In-Ga-Zn oxide (amorphous, 3:1:1 metal atomic ratio), 14 Ga atoms, defect-free, quenched sample 8 by HSE06 on r2SCAN geometries (remark: such values missed their lab check; a learned potential made the glass) → mean size of the quadrupole coupling C_Q of ⁷¹Ga (over all) 16.0 MHz, mean size of the quadrupole coupling C_Q of ⁷¹Ga (over the 8 bonded to 4 O) 14.9 MHz, mean size of the quadrupole coupling C_Q of ⁷¹Ga (over the 5 bonded to 5 O) 17.4 MHz